| Compound | Symmetry | System | Method | Result | measured |
|---|---|---|---|---|---|
| Sr2ZrTiO6 | Amm2 | - | DFT (PBEsol) | formation energy per atom -3.3 eV atom⁻¹ | - |
| tetragonal C₂La | - | pressurized to 8 GPa | SevenNet-0 (machine-learned potential) | lowest zone-centre optic mode frequency (negative when imaginary) 216.2 cm^-1 | - |
| BrK | Fm3̄m | using the KI cell parameters | B3PW91 | calculated lowest direct band-gap energy E_dir 5.470 eV | unstrained BrK (rock salt, Fm-3m): band gap 7.4 eV (mostly low-temperature values) |
| MgS₃Zn₂ | Cm | Cm configuration | MACE-MPA-0 (machine-learned potential) | formation energy per atom -1.0 eV atom⁻¹ | - |
| ferroelectric orthorhombic HfO₂ | - | - | DFT (PBE) | ρ 10.23 g/cm³; average nearest-neighbor distance 2.076 Å; unit-cell parameter a 5.288 Å; b-axis length 5.069 Å; c 5.100 Å; shortest Hf–X distance (X any atom) 2.048 Å | HfO2 (phase not stated): density 10.2 g/cm³ |
| Cd2ZnSe3 | P3m1 | - | DFT (PBE) | unit-cell parameter a 4.269 Å; c 10.53 Å; ρ 5.268 g/cm³; average nearest-neighbor distance 2.582 Å | - |
| Co₂Ni₉Pt | P4/mmm | - | EAM (force field) | Voigt–Reuss–Hill shear modulus 76.33 GPa; aggregate Young's modulus Y (VRH) 201.9 GPa; elastic stiffness coefficient c11 248.0 GPa; elastic stiffness coefficient c12 162.0 GPa; elastic stiffness coefficient c13 161.5 GPa; elastic stiffness coefficient c33 240.6 GPa | - |
| B₄CdCuH₁₆ | Cmm2 | - | PET-OMat-S (machine-learned potential) | atomic volume 9 Å³/atom | - |
| HfN₃TiV | P3m1 | (112̄0)-plane biaxial strain: +1.6%, cell clamped out of plane | SevenNet-l3i5 (machine-learned potential) | energy relative to the unstrained structure 7.997 meV per atom; direction-averaged in-plane stress σ_ip (positive for tension) 7.601 GPa | - |
| Ga4TeSeS2 | P3m1 | +2% uniaxial strain along [1-100] | hybrid DFT (HSE06) | calculated lowest direct band-gap energy E_dir 0.719 eV | - |
| tetradymite-type Sb₂SeTe₂ | R3̄m | -1.6% equibiaxial strain in (0001) | PET-OMAD-S+D3(BJ) (machine-learned potential) | lowest zone-centre optic mode frequency (negative when imaginary) 51.90 cm^-1 | - |
| Al₂AsGa₃Sb₄ | Imm2 | strained +2.25% in shear between [100] and [001] | DFT (r2SCAN) | calculated lowest direct band-gap energy E_dir 0.742 eV | - |